Pb$_{5}$S$_{4}$Te [I4/m], (110)-oriented surface, 6.7-Å-thick slab / HSE06@PBE / ionization potential 4.48 eV